{"formula": "Cu2MgSiTe4", "sg": "I-42m", "xc": "r²SCAN", "shear modulus [GPa]": 23, "Young's modulus [GPa]": 60}